Simulation summary

crystal; system; method; remark; Morse-corrected vibrational frequency [cm-1]
hydroxylated (1̄11)-oriented monoclinic HfO₂ surface with 2.3 × 10¹⁴ terminal and 2.3 × 10¹⁴ bridging OH per cm²; "band of the O-H stretch of hydrogen-bonded OH bonded to two Hf (the higher in wavenumber of 2 such; one mode per cell) at the reacting site after the step O-H* + O-Hf(OH)3* → (O)2Hf(OH)2* + H2O (earlier: HfCl4 binds at O-H and loses Cl as HCl, then H2O replaces the grafted group's Cl with OH, releasing HCl (three times)), 1.3 nm² supercell"; r2SCAN+rVV10; "such values missed their lab check in r2SCAN+rVV10; the product may have lower forms; rough for a hydrogen-bonded group"; 3442
α-cristobalite SiO₂(101) surface with 4.9 single silanol groups per nm²; "band of the O-H stretch of weakly hydrogen-bonded OH bonded to Si (the lower in wavenumber of 2 such; 2 modes per cell) at the reacting site before the step O-SiMe3* + Si2Cl6 → O-Si(SiCl3)Cl2* + SiMe3Cl (earlier: SiMe3(NMe2) binds at O-H and loses NMe2 as HNMe2; SiCl3 = trichlorosilyl), 1.6 nm² supercell"; r2SCAN+rVV10; "such values missed their lab check in r2SCAN+rVV10; rough for a hydrogen-bonded group"; 3494
β-Si₃N₄(0001) with surface densities of 6.0 nm⁻² for NH₂ and 6.0 nm⁻² for NH; "band of the antisymmetric N-H stretch of weakly hydrogen-bonded NH2 bonded to Hf and Si (the higher in wavenumber of 2 such; one mode per cell) at the reacting site before the step N-HfCl(NH2)2* + NH3 → N-Hf(NH2)3* + HCl (earlier: HfCl4 binds at N-H and loses Cl as HCl, then NH3 replaces the grafted group's Cl with NH2, releasing HCl (twice)), 1.5 nm² supercell"; r2SCAN+rVV10; "such values missed their lab check in r2SCAN+rVV10; rough for a hydrogen-bonded group"; 3438